Simulation summary

## 3C-SiC (F-43m), Hf on C's site, neutral, Hf relaxed off the site, like an interstitial beside a vacancy, 1e20 defects/cm³
r²SCAN + T-matrix and Boltzmann transport results
remark: this method missed its lab check; may not be converged in the phonon mesh
phonon thermal conductivity at 300 K with mean free paths limited to 20 nm by boundary scattering: 24.7 W/m·K
phonon thermal conductivity at 300 K with mean free paths limited to 100 nm by boundary scattering: 45.4 W/m·K
phonon thermal conductivity at 300 K with mean free paths limited to 1000 nm by boundary scattering: 63.7 W/m·K